- monoclinic HfO2, N_O–C_O: HSE06 (remark: the host may rearrange around C_O–N_O(+5); the host may rearrange around C_O(+6); C_O(+6) may not be converged; a level of C_O–N_O may be missing) binding energy (> 0 is attractive) for C_O^6+ + N_O^- → (C_O–N_O)^5+ 3.21 eV